DFT results

## intermediate in the gas-phase ligand metathesis NbCl5 + Al(CH3)3 → Nb(CH3)Cl4 + Al(CH3)2Cl, singlet, with both the old and the new bonds
ωB97X-D3(BJ) results
entropy at 298 K and 1 bar relative to the separated reactants: -185.9 J/(mol K)
Nb-H distance (additional bond between the two reactants): 2.30 Å
Nb-H Mayer bond order (additional bond between the two reactants): 0.13
total Hirshfeld charge on the first reactant's atoms: 0.03 e

## gaseous ZrCl4(C2H4)⁻, doublet, anion of: tetrachloro(ethylene)zirconium
ωB97X-D3(BJ) results
shortest Zr-Cl distance (center to ligand): 2.423 Å
longest Zr-Cl distance (center to ligand): 2.450 Å
shortest Zr-C distance (center to ligand): 2.400 Å
longest Zr-C distance (center to ligand): 2.408 Å
smallest C2H4-Zr-Cl angle: 85 degrees
largest C2H4-Zr-Cl angle: 120 degrees

## wurtzite-structure Ga0.75Sc0.25N with 12.5% of its cation sites occupied by Y, stress-free, one quasi-random Ga30Sc12Y6N48 cell, single domain
DFT (PBEsol) results
remark: the same calculation in r2SCAN+rVV10 missed its lab check
piezoelectric constant d33: 23.3 pm/V
piezoelectric constant d31: -8.8 pm/V
piezoelectric constant d15: -3.5 pm/V
piezoelectric constant d33,f of a clamped film (along c): 12.23 pm/V

## reaction RuCp2* → Ru(cyclo[CCHCHCHCH])(Cp)* + H* on Ru(0001) precovered with 1.3 (Cp) per nm², 1.59 nm² cell
harmonic transition-state theory on r2SCAN+rVV10//rev-vdW-DF2 results
remark: the same calculation in rev-vdW-DF2 missed its lab check on clean surfaces' barriers; may be too fast, as any rise to the separated fragments isn't counted
log10 of the forward rate constant in s⁻¹ (200 °C): 13.0
log10 of the forward rate constant in s⁻¹ (300 °C): 13.1
log10 of the forward rate constant in s⁻¹ (400 °C): 13.1

## SiHOC(CH3)(CHC(CH3)(O)) adsorbed on the Si termination of PtSi(011) (unit cell with b < a < c)
RPBE//rev-vdW-DF2 results
remark: the same calculation in rev-vdW-DF2 missed its lab check
formation energy (against CH4(g), H2O(g), SiH4(g) and H2(g)): 4.97 eV

## gas-phase dissociative electron attachment e⁻ + NiF(acac) → NiF⁻ + acac, acac: acetylacetonato
ωB97M-V//ωB97X-D3(BJ) results
remark: not checked against measurements; a ground state's spin is unsure; an electronic state is unsure
thermochemical threshold energy at 0 K: 2.76 eV

## (2,4-dimethylpentadienyl)(ethylcyclopentadienyl)ruthenium adsorbed on bare TiN(100), coverage 0.86 per nm², intact
rev-vdW-DF2 results
remark: the same calculation in r2SCAN+rVV10 missed its lab check
adsorption energy (negative if bound): -0.86 eV

## SiClF3* → SiClF2* + F* step on the Ni-terminated δ-Ni2Si(100) slab (axes b < a < c)
harmonic transition-state theory on r2SCAN+rVV10//rev-vdW-DF2 results
remark: the same calculation in rev-vdW-DF2 missed its lab check on barriers; DFT didn't follow the whole path
log10 of the forward rate constant in s⁻¹ (200 °C): 2.9
log10 of the forward rate constant in s⁻¹ (300 °C): 4.5
log10 of the forward rate constant in s⁻¹ (400 °C): 5.6
log10 of the backward rate constant in s⁻¹ (300 °C, per site at unit coverages): 1.6
log10 of the reaction probability per collision from the gas (300 °C): -6.1